GGA-PBEsol gives As incorporated on the W sublattice (AsW) in D019 Ir3W (1 in 6) a substitutional energy of 2.18 eV.

GGA-PBEsol gives S incorporated on the Se sublattice (SSe) in PtLa2Se in R-3m, No. 166 (1 in 7) a substitutional energy of -0.24 eV.

WC predicts that K substituting for Ba (site 2 of 2) in Ba3ZrFe2O9 in P-3m1 (1 in 9) (remark: doubtful: it includes the strain energy of another functional's geometry) has a substitutional energy of 3.97 eV.

GGA-PBEsol gives Ag substituting for Mg (8-fold site) in Mg4Sc5Au in P4/mmm (1 in 16) a substitutional energy of -0.41 eV.

optB86b-vdW predicts that Ru incorporated on the Mo sublattice (RuMo) in MoB in C2/c, No. 15 (1 in 14) (remark: doubtful: it includes the strain energy of another functional's geometry) has a substitutional energy of 0.92 eV.

MACE-MPA-0 (machine-learned potential) predicts that In substituting for Hg (site 5 of 5) in Hg5Zn2Se2Te5 in Cm (1 in 15) has a substitutional energy of -0.08 eV.

HSE gives Cu incorporated on the Pd sublattice (CuPd) in RuPdCaGe2 in I-4m2, No. 119 (1 in 5) a substitutional energy of 1.60 eV.

r2SCAN+rVV10 gives Li incorporated on the Zn sublattice (LiZn) (4-fold site) in Al4InZn3Sr2 in C222, No. 21 (1 in 9) (remark: doubtful: it includes the strain energy of another functional's geometry) a substitutional energy of -0.07 eV.